According to PET-OMat-S (machine-learned potential), SrYSi4 (space group I-4m2) has a lowest zone-centre optic mode frequency (negative when imaginary) of 96.53 cm-1. At the DFT-PBEsol level, 2H-ScCuO₂ (-1% axial strain in the [11̄00] direction) shows a strain-induced change in total energy of 0.705 meV atom⁻¹ and a σ (uniaxial, tension positive) of -1.802 GPa. At the DFT-PBEsol level, monoclinic Si₃CO₈ (space group C2) shows a calculated direct gap Eg,dir of 6.068 eV. According to DFT-HSE06, Mg2HgZn5Se8 (space group P3m1) (on the lattice of Mg2HgZn5S8) has a mean nearest-neighbor separation of 2.383 Å and a ⟨dNN⟩ (Se site, 4-fold coordination) of 2.405 Å. At the rMS-RPBEl level, tetragonal Y₂NiIn (space group P4/mmm) (remark: doubtful) shows a mean Fermi velocity ⟨vF⟩ of 4.374 10⁵ m/s. According to DFT (LDA), orthorhombic Ru₂RhAl₃ (space group Cmmm) has a formation energy of -0.81 eV atom⁻¹. At the DFT-PBEsol level, monoclinic K₂SrZn₂S₄ (space group C2/m) shows a bulk modulus B of 25 GPa. At the DFT-PBEsol level, tetragonal mercury gallium selenide (HgGa₂Se₄) (space group P4̄2m) (remark: without LO-TO splitting) shows an ω_max(Γ) of 260 cm-1.